MnRh₂Ga in Fm-3m, no. 225 (+1.5% uniaxial strain along [001]) was studied in DFT-LDA, where its total magnetic moment per atom equals 1.01 μB per atom. GdSbO₄ in P2/c, no. 13 was studied in optB86b-vdW+U, where its total magnetic moment per atom equals 1.17 μB per atom. Within LDA+SOC, CuAu-I-type MnPt is found to have a total magnetic moment per atom of 0.00 μB per atom. Ni2In-type Fe₂Ge was studied in GGA-PBEsol, where its total magnetic moment per atom equals 1.14 μB per atom. CeZrPd₂Sb₂ in C2/m, no. 12 was studied in PBEsol+SOC, where its total magnetic moment per atom equals 0.00 μB per atom. Heusler TiCo₂Ga (+4.5% biaxial strain in the (001) plane) was studied in GGA-PBEsol, where its total magnetic moment per atom equals 0.23 μB per atom. In the lab, unstrained TiCo2Ga (L2_1, Fm-3m) shows a saturation moment per atom of 0.2 μB. Within MN15-L, D03 Mn₃Si (-3.6% uniaxial strain along [001], other dimensions held) is found to have a total magnetic moment per atom of 1.81 μB per atom. Cs₂KCuF₆ in Fm-3m, no. 225 (-2.4% biaxial strain in the (111) plane) was studied in GGA-PBEsol, where its total magnetic moment per atom equals 0.20 μB per atom. CsNaMoCl₆ in P312, no. 149 (-2.4% biaxial strain in the (0001) plane) was studied in TASK, where its total magnetic moment per atom equals 0.22 μB per atom. Within optPBE-vdW, paramontroseite VO₂ in Pnma, no. 62 (+2% biaxial strain in the (001) plane) is found to have a total magnetic moment per atom of 0.33 μB per atom. LiCo₂GaSe₄ in I-42m, no. 121 was studied in r²SCAN, where its total magnetic moment per atom equals 0.00 μB per atom. Within PBEsol+SOC, TiCu₃ in I4/mmm, no. 139 (on the lattice of TiAl3) is found to have a total magnetic moment per atom of 0.14 μB per atom.